First-principles data

Formula, Symmetry, System, Method, Computed bandgap [eV], measured
Mg2Zn6Se3STe4, "Fmm2, orthorhombic", -, r²SCAN, 1.75, -
NiAsS, Pca21, "(010) surface, 11.2 Å film", HSE12s, 0.00, -
Ga2Al2NP3, "P3m1, trigonal", "(11-20)-oriented surface, 5.5 Å slab", GGA-PBEsol, 1.25, -
GdB2, -, "(11-20) film, about 8 Å thick, with Hf for the outermost Gd", HISS, 0.00, -
MgAg8Sn2, "C2/m, monoclinic", "(110)-oriented surface, 7.9 Å slab", HSE, 0.00, -
rock-salt GaP, "Fm-3m, cubic", -, MN12-SX, 0.00, "GaP (phase not stated): band gap = 2.25 eV (300 K, thermal band gap)"
TiNb4, "C2/m, monoclinic", "(100)-oriented surface, 6.7 Å slab", optB88-vdW, 0.00, -
Ni2GaP, "P21/c, monoclinic", "(001)-oriented surface, 7.8 Å slab", HSE, 0.00, -
CsTaSBr4, "C2, monoclinic", "(100)-oriented surface, 16.9 Å slab", HSE, 3.02, -
LaCu2SnSb, -, "(110)-oriented film, ~9 Å thick ({100} of the parent tetragonal lattice), outermost Cu replaced by Ag", HSE, 0.00, -
Ta2Nb2CN3, P-3m1, "(11-20) surface, 4.6 Å film", HSE, 0.00, -
La5AgIn4, "P4/mmm, tetragonal", "(110)-oriented surface, 10.4 Å slab", r²SCAN+SOC, 0.00, -
B1 AlN, -, -, GGA-PBEsol, 4.54, "AlN (wurtzite, P63mc): band gap = 6.2 eV (300 K, direct)"
ordered CaSe0.8Te0.2, "I4/m, tetragonal", "(001)-oriented surface, 6.0 Å slab", GGA-PBEsol, 2.19, -
IrRh3, "Pmmm, orthorhombic", "(110)-oriented surface, 6.6 Å slab", HSE, 0.00, -
CsRbCu2F6, "I422, tetragonal", -, HSE03, 0.00, -